[DFT-r2SCAN] amorphous InGaZnO4 quenched at 270 K/ps, Ga atom (bonded to 4 O; 2.98 Å from the defect) at interstitial H (charge +1; as a hydroxyl; nearest metals In at 2.5 Å, Zn at 2.5 Å, Zn at 2.7 Å, Zn at 2.7 Å and In at 2.7 Å) (remark: such values missed their lab check; a learned potential made the glass): ⁷¹Ga C_Q = 20.3 MHz, electric field gradient asymmetry parameter = 0.48